Simulation summary

Within DFT-HSE06, intermetallic TaRe₃ (P2/m) is found to have a density of states within about 0.2 eV of the Fermi level of 0.644 states/eV per atom and a mean Fermi velocity of 6.443 10⁵ m/s. Within r2SCAN+SOC, intermetallic ScAu₄Zn₃ (P4/mmm) is found to have a density of states within about 0.2 eV of the Fermi level of 0.320 states/eV per atom.